{"compound": "TaMo", "space_group": "Pm-3m", "system": "+1% biaxial strain in the (111) plane", "method": "EAM (force field)", "total energy per atom referenced to zero strain [meV per atom]": 3.836, "mean in-plane stress σ∥ (positive = tensile) [GPa]": 3.664}
{"compound": "MgCd₃SSe₃", "space_group": "R3m", "system": "sheared by +3.6% between the [11̄00] and [112̄0] axes", "method": "MACE-MPA-0 (machine-learned potential)", "total energy per atom referenced to zero strain [meV per atom]": 1.954, "shearing stress [GPa]": 0.613}
{"compound": "In₂GaSe₂S", "system": "freestanding sheet, uniaxial strain εxx = -1.5%, x ∥ shortest lattice vector", "method": "PBEsol", "total energy per atom referenced to zero strain [meV per atom]": 1.418, "σ2D (uniaxial, tensile positive) [N/m]": -0.904}
{"compound": "orthorhombic tridymite (silicon dioxide)", "space_group": "C222₁", "system": "-0.75% uniaxial strain parallel to [100]", "method": "non-SCC DFTB (tight binding)", "total energy per atom referenced to zero strain [meV per atom]": 0.111, "uniaxial normal stress (compression negative) [GPa]": -0.335}
{"compound": "CdZnO₂", "space_group": "Pmc2₁", "system": "+0.75% (010) biaxial strain", "method": "PET-OMat-S (machine-learned potential)", "total energy per atom referenced to zero strain [meV per atom]": 0.568, "mean in-plane stress σ∥ (positive = tensile) [GPa]": 0.861}
{"compound": "Al₅PAs₄", "space_group": "I4̄", "system": "-1.5% (001) biaxial strain", "method": "PET-OMat-S+D3(BJ) (machine-learned potential)", "total energy per atom referenced to zero strain [meV per atom]": 3.471, "mean in-plane stress σ∥ (positive = tensile) [GPa]": -1.714}
{"compound": "TiHfCN", "space_group": "R3m", "system": "+3.6% [11̄00] uniaxial strain, lateral dimensions fixed", "method": "MACE-MPA-0 (machine-learned potential)", "total energy per atom referenced to zero strain [meV per atom]": 20.41, "uniaxial normal stress (compression negative) [GPa]": 15.99}
{"compound": "HfZrTi₂N₄", "space_group": "Pmmm", "system": "+1.6% (010) biaxial strain", "method": "SevenNet-l3i5 (machine-learned potential)", "total energy per atom referenced to zero strain [meV per atom]": 8.978, "mean in-plane stress σ∥ (positive = tensile) [GPa]": 8.013}
{"compound": "monoclinic WO3", "space_group": "P21/c", "system": "+1.2% shear strain between [010] and [100]", "method": "PET-OMAD-S (machine-learned potential)", "remark": "doubtful: the cells may differ in a second way, such as a distortion that only some of them made, so their differences needn't come from the stated change", "total energy per atom referenced to zero strain [meV per atom]": 2.314, "shearing stress [GPa]": 0.864}
{"compound": "SnGe", "space_group": "R3m", "system": "+2% (0001) biaxial strain", "method": "PBEsol", "remark": "doubtful", "total energy per atom referenced to zero strain [meV per atom]": 6.621}
{"compound": "PdAu₃", "space_group": "I4/mmm", "system": "+1.5% uniaxial strain parallel to [001]", "method": "EAM (force field)", "total energy per atom referenced to zero strain [meV per atom]": 0.585, "uniaxial normal stress (compression negative) [GPa]": 0.775}
{"compound": "Fe₄CoPt₅", "space_group": "P4/mmm", "system": "-0.75% uniaxial strain parallel to [100]", "method": "EAM (force field)", "total energy per atom referenced to zero strain [meV per atom]": 0.365, "uniaxial normal stress (compression negative) [GPa]": -1.247}